First-principles data

Task: estimate the LDA result for monoclinic Cu₂In₂S₂Se₃Zn (Cm) (remark: doubtful: it includes the strain energy of another functional's geometry).
Answer: alloy formation enthalpy from the Cm parent compounds Cu₂ZnIn₂S₅ and Cu₂ZnIn₂Se₅ 1.734 meV/atom